{"formula": "K5AuO2Se", "sg": "No. 123", "xc": "HSE06", "calculated band gap [eV]": 2.6}
{"formula": "Ga2Al3P4As", "sg": "Imm2", "case": "at 4 GPa", "xc": "r²SCAN+rVV10", "calculated band gap [eV]": 1.7}
{"formula": "ordered Ga0.75Al0.25As", "sg": "No. 38", "xc": "r²SCAN", "calculated band gap [eV]": 1.2, "observed": "Ga0.75Al0.25As (alloy, F-43m): band gap 1.81 eV (film, 300 K, direct, reflectivity)"}
{"formula": "Ta2CrRu", "sg": "No. 123", "xc": "r²SCAN", "calculated band gap [eV]": 0.0}